Computed values

Cs₂PtI₄ (P4/mmm, No. 123), gap: G0W0 by G₀W₀@r²SCAN -> calculated minimum direct G0W0 band gap without excitonic effects 3.41 eV
MgZnSnO₄ (Imma, No. 74) by G₀W₀@r²SCAN -> calculated minimum direct G0W0 band gap without excitonic effects 4.73 eV
ZrGe₂O₆ (P-31m, No. 162) by G₀W₀@r²SCAN -> calculated minimum direct G0W0 band gap without excitonic effects 6.14 eV